Simulation summary

1. Ge6Si in C2/m: MACE-MPA-0 (machine-learned potential) formation energy 0.01 eV/atom
2. ZnSn3Te4 in Pm-3m: PBEsol formation energy -0.22 eV/atom
3. LaY2LuO6 (lanthanum yttrium lutetium oxide) in P3m1: PBEsol formation energy -3.52 eV/atom
4. NbWReS6 (niobium tungsten rhenium sulfide) in Cm: LDA (remark: doubtful: it includes the strain energy of another functional's geometry) formation energy -1.03 eV/atom
5. FeCoAs2 (iron cobalt arsenide) in Pmn21: PBE (remark: doubtful: it includes the strain energy of another functional's geometry) formation energy -0.15 eV/atom
6. Nb2O5 in Pbam: MACE-MPA-0 (machine-learned potential) formation energy -2.66 eV/atom [experiment: Nb2O5 (phase not stated): formation enthalpy -1901 kJ/mol (298 K)]
7. NbMnGe (niobium manganese germanide) in P-62m: MACE-MPA-0 (machine-learned potential) formation energy -0.37 eV/atom
8. Eu-Al-Ga compound EuAl2Ga2 in I4/mmm: PET-OMat-S (machine-learned potential) formation energy -0.43 eV/atom
9. Cd3Hg5Zn2Te10 in P1: PET-OMAD-S (machine-learned potential) formation energy -0.26 eV/atom
10. RuNi6Al7 in P4/mmm: MACE-MPA-0 (machine-learned potential) formation energy -0.66 eV/atom
11. AlInGaTe2S2 in Pm: PET-OMat-S (machine-learned potential) formation energy -0.40 eV/atom
12. β-NaFeO2-type MgSiN2: PBEsol formation energy -1.32 eV/atom